Computed values

Within HSE06, triclinic K₄Ca₄AsP₃ (P1̄) is found to have a density ρ of 2.094 g/cm3, an average nearest-neighbor distance of 3.007 angstrom, an a-axis lattice constant of 9.069 angstrom, a unit-cell edge length b of 9.082 angstrom and a lattice parameter c of 10.10 angstrom.

Within B3PW91, orthorhombic ZrNAt (Pmmn) is found to have a calculated band gap of 1.97 eV.

Within r²SCAN, Nb4W2RhCu (R-3m) is found to have a near-Fermi-level density of states (DOS, window half-width ≈ 0.2 eV) of 0.808 states/eV per atom, an isotropic shear modulus μ (Hill approximation) of 72.13 GPa, an E_Hill of 195.1 GPa, an elastic stiffness coefficient c11 of 324.5 GPa, an elastic stiffness coefficient c12 of 172.9 GPa and an elastic stiffness coefficient c13 of 160.1 GPa.

monoclinic SnHfBr₆ (C2/m) was studied in PET-OMat-S+D3(BJ) (machine-learned potential), where its softest optical mode frequency at q = 0 (negative if unstable) equals 30.72 cm-1.

Within HSE06+D3, Ga5Al3TeSe7 (P3m1) (at 3 GPa) is found to have a calculated smallest valence-to-conduction band gap at the same k-point of 1.560 eV and a directionally averaged hole effective mass (harmonic mean) of 0.276 m0.

FeSn4 (P4/mcc) (+1% biaxial strain in the (001) plane) was studied in N12, where its near-Fermi-level density of states (DOS, window half-width ≈ 0.2 eV) equals 0.462 states/eV per atom.

Within r²SCAN+rVV10, MgMnCoPt (P-42m) (+2% biaxial strain in the (100) plane) is found to have a net magnetic moment μ of 1.32 μB per atom.

rhombohedral CdCrF₆ (R3̄) was studied in r²SCAN-L (remark: doubtful: it includes the strain energy of another functional's geometry), where its ΔH_f equals -2.50 eV/atom.

trigonal Nb₃WTi₂C₆ (P3̄m1) was studied in HSE06, where its calculated band gap equals 0.00 eV.

Nb4Ta3Mo2 (P-3m1) (on the lattice of Nb4W3Mo2) was studied in HSE06, where its calculated band gap equals 0.00 eV.

Within RPA@r²SCAN, monoclinic RuCuAl₄ (C2/m) is found to have a ΔH_f of -0.36 eV/atom.

tetragonal CTe₂ (P4₂/mnm) was studied in HSE12, where its calculated smallest valence-to-conduction band gap at the same k-point equals 2.564 eV and its directionally averaged hole effective mass (harmonic mean) equals 0.646 m0.